DFT results

| formula | system | method | remark | result |
|---|---|---|---|---|
| near-interface O vacancy with 2 N substituted for 2 O beside it, for amorphous HfO2 on amorphous InGaZn4O7 | within non-crystalline HfO2, 0.2 Å from interface no. 1 | HISS | one site in one model; a metastable level in HSE06; the glass itself may hold the carrier; the defect moves or rebonds away from this site; the same calculation in HSE06 missed its lab check | Fermi level above the amorphous InGaZn4O7 VBM at which charge states +4 and +3 have equal formation energy 3.04 eV; Fermi level above the amorphous InGaZn4O7 VBM at which charge states +3 and +2 have equal formation energy 3.26 eV; Fermi level above the amorphous InGaZn4O7 VBM at which charge states +2 and +1 have equal formation energy 2.56 eV |
| oxygen-vacancy–hydrogen complex near the interface of an amorphous Al2O3 film on amorphous InGaZn4O7 | within non-crystalline InGaZn4O7, 2.2 Å from interface no. 1 | HISS | one site in one model; the glass itself may hold the carrier; the passivant doesn't stay bonded at the defect; includes a wider rearrangement of the stack; its depth differs with its charge; the same calculation in HSE06 missed its lab check | Fermi level above the amorphous InGaZn4O7 VBM at which charge states +3 and +1 have equal formation energy 2.41 eV |